Calculated properties

FeMoAs2 (space group Pmn21), -4.5% biaxial strain in the (100) plane by GGA-PBEsol -> DOS within ~0.2 eV of E$_{F}$ 0.632 states/eV per atom, spin polarization ratio near the Fermi energy -56.36 %, highest spin magnetic moment among all atomic sites 1.770 μ_B
PtCoGeSi (space group No. 6), (100) in-plane biaxial strain of +3%, no out-of-plane cell relaxation by GGA-PBE -> DOS within ~0.2 eV of E$_{F}$ 0.224 states/eV per atom
ZrMoN$_{2}$ (space group No. 166) by optB88-vdW -> DOS within ~0.2 eV of E$_{F}$ 0.570 states/eV per atom, average v$_{F}$ 4.435 10⁵ m/s
Sn$_{2}$PbSi$_{5}$ (space group No. 6), (001)-plane biaxial strain: +1.2% by GGA-PBE -> DOS within ~0.2 eV of E$_{F}$ 0.036 states/eV per atom, strain-induced change in total energy 2.984 meV/atom, mean in-plane stress σ$_{∥}$ (positive = tensile) 1.490 GPa
Pt$_{2}$MnGa (space group No. 225) by LDA -> DOS within ~0.2 eV of E$_{F}$ 0.552 states/eV per atom, average v$_{F}$ 5.564 10⁵ m/s, spin polarization ratio near the Fermi energy -21.28 %, highest spin magnetic moment among all atomic sites 3.583 μ_B
AuSbCl$_{2}$I$_{2}$ (space group No. 156), at a pressure of 3 GPa by PBE+D3(BJ) -> DOS within ~0.2 eV of E$_{F}$ 0.478 states/eV per atom
δ-Pd$_{2}$Al$_{3}$, (11-20)-plane biaxial strain: +3% by GGA-PBE -> DOS within ~0.2 eV of E$_{F}$ 0.242 states/eV per atom
Li$_{3}$TaTe$_{4}$ (space group No. 221) by GGA-PBEsol -> DOS within ~0.2 eV of E$_{F}$ 0.988 states/eV per atom
V2TaNbC4 (space group C2/m) by revPBE -> DOS within ~0.2 eV of E$_{F}$ 0.424 states/eV per atom
hcp Ag (space group No. 194), uniaxially strained by +1% along [0001], zero transverse strain by SCC-DFTB (tight binding) -> DOS within ~0.2 eV of E$_{F}$ 0.354 states/eV per atom, average v$_{F}$ 10.81 10⁵ m/s, strain-induced change in total energy 1.000 meV/atom, uniaxial stress (+ tensile, − compressive) 1.450 GPa
Ca$_{3}$Zr$_{3}$Sn$_{2}$C$_{2}$ (space group No. 115), (100)-plane biaxial strain: +0.5% by PW91 -> DOS within ~0.2 eV of E$_{F}$ 0.519 states/eV per atom
Ge$_{2}$PbC$_{3}$ (space group No. 156), uniaxially strained by -2.25% along [0001], zero transverse strain by r²SCAN -> DOS within ~0.2 eV of E$_{F}$ 0.094 states/eV per atom, strain-induced change in total energy 6.518 meV/atom, uniaxial stress (+ tensile, − compressive) -6.806 GPa
Sb$_{2}$AlNP$_{2}$ (space group No. 156) by r²SCAN+rVV10 -> DOS within ~0.2 eV of E$_{F}$ 0.248 states/eV per atom
V$_{6}$BiSb (space group No. 187), (11-20)-plane biaxial strain: +2% by GGA-PBEsol -> DOS within ~0.2 eV of E$_{F}$ 0.826 states/eV per atom
CoNi (space group P4/mmm) by WC -> DOS within ~0.2 eV of E$_{F}$ 1.169 states/eV per atom, spin polarization ratio near the Fermi energy -71.71 %, highest spin magnetic moment among all atomic sites 1.672 μ_B [experimental value: CoNi (Fm-3m): ordered moment = 1.8 μB (for Co, neutron diffraction)]
ScGaN$_{2}$ (space group No. 123), in the ScInN$_{2}$ lattice by LDA (remark: doubtful) -> DOS within ~0.2 eV of E$_{F}$ 0.066 states/eV per atom
NiSi (space group No. 194), atoms initially in the NiAs-type arrangement by GGA-PBE -> DOS within ~0.2 eV of E$_{F}$ 0.445 states/eV per atom, average v$_{F}$ 6.940 10⁵ m/s, total energy with respect to the P213 structure 2.52 meV/atom
Co$_{3}$NiCu$_{3}$Zn (space group No. 187), at a pressure of 4 GPa by RPBE -> DOS within ~0.2 eV of E$_{F}$ 0.794 states/eV per atom, spin polarization ratio near the Fermi energy -53.70 %, highest spin magnetic moment among all atomic sites 1.518 μ_B
CuInSe$_{2}$ (space group No. 12), in the CuInS$_{2}$ lattice by GGA-PBEsol -> DOS within ~0.2 eV of E$_{F}$ 0.369 states/eV per atom, average v$_{F}$ 5.456 10⁵ m/s
W$_{2}$TiGeSi$_{5}$ (space group No. 107), (001)-plane biaxial strain: +3% by r²SCAN+rVV10 -> DOS within ~0.2 eV of E$_{F}$ 0.244 states/eV per atom
HfZr$_{3}$C$_{4}$ (space group No. 221), under uniaxial strain of +1% in the [111] direction by LAK -> DOS within ~0.2 eV of E$_{F}$ 0.096 states/eV per atom
NbMoAs$_{4}$ (space group No. 8), uniaxially strained by +2.4% along [010], zero transverse strain by r²SCAN -> DOS within ~0.2 eV of E$_{F}$ 0.465 states/eV per atom, strain-induced change in total energy 5.858 meV/atom, uniaxial stress (+ tensile, − compressive) 4.462 GPa
InAuNiSn (space group No. 156) by GGA-PBEsol -> DOS within ~0.2 eV of E$_{F}$ 0.503 states/eV per atom, average v$_{F}$ 7.618 10⁵ m/s, direction-averaged ω$_{p}$ 6.958 eV, unscreened plasma energy in the basal plane 7.720 eV, unscreened plasma frequency along c 5.104 eV, product of resistivity and electron mean free path, averaged over directions 9.112 10⁻¹⁶ Ω m²
CrTiCN (space group No. 160) by GGA-PBE -> DOS within ~0.2 eV of E$_{F}$ 0.696 states/eV per atom, average v$_{F}$ 2.503 10⁵ m/s, spin polarization ratio near the Fermi energy 43.82 %, highest spin magnetic moment among all atomic sites 1.642 μ_B